Simulation summary

monoclinic (P21/c) Hf0.75Zr0.25O2 with Ca on 6.25% of the cation sites and compensating vacancies on 3.12% of the O sites, stress-free, one quasi-random Hf23Zr7Ca2O62 cell
functional: r2SCAN+rVV10
remark: not checked against measurements
orientationally averaged ε$_{∞}$: 4.53

($\bar{1}$11)-oriented monoclinic ZrO$_{2}$ after surface hydroxylation (4.5 × 10¹⁴ OH/cm² in bridging sites), surface O atom (bonded to 2 Zr, and to Zr of the adsorbate; 0.4 Å below the adsorbate-free surface's top heavy atom) beside the adsorbed product of the step O-H* + O-Zr(NMe2)3* → (O)2Zr(NMe2)2* + HNMe2 (earlier: Zr(NMe2)4 binds at O-H and loses NMe2 as HNMe2), coverage = 0.75/nm2
functional: r2SCAN ΔSCF on r2SCAN+rVV10 geometries
remark: its lab check passed, but had no case like this; the product may have lower forms
O 1s binding energy (referenced to the vacuum level of the adsorbate-free surface, calibrated to one measured line): 534.20 eV
O 1s binding energy shift relative to the substrate peak: -0.46 eV
O 1s XPS shift due to initial-state effects, measured from the substrate's own peak: -0.50 eV
core-hole screening contribution to the O 1s BE shift relative to the substrate signal: 0.04 eV

amorphous indium gallium oxide with an atomic In:Ga ratio of 1:5, Ga atom (with a share of the trapped electrons; neighbours O at 1.88, 1.91 and 1.93 Å; nearest metal In at 2.66 Å; 1.38 Å from the defect) at an O vacancy (charge 0; the missing O was bonded to 1 In and 2 Ga; nearest metals Ga at 1.4 Å, In at 2.0 Å, Ga at 2.7 Å, Ga at 2.9 Å and Ga at 3.3 Å)
functional: r2SCAN meta-GGA
remark: not checked against measurements; a learned potential made the glass; with the core hole its sign may differ
Ga 1s BE shift (initial state only) vs. mean Ga BE of the defect-free film: 0.06 eV
initial-state Ga 1s core-level binding energy shift relative to the same atom in the defect-free structure: 0.13 eV

amorphous Ga-Zn oxide (Ga:Zn = 1:2), Ga atom (bonded to 4 O; 3.47 Å from the defect) at an O vacancy (charge 0; the missing O was bonded to 1 Ga and 2 Zn; nearest metals Zn at 1.3 Å, Ga at 1.6 Å, Zn at 1.7 Å, Zn at 3.4 Å and Ga at 3.5 Å)
functional: LAK on r2SCAN geometries
remark: such values missed their lab check; a learned potential made the glass
quadrupole interaction constant C_Q of the ⁷¹Ga nucleus: -17.5 MHz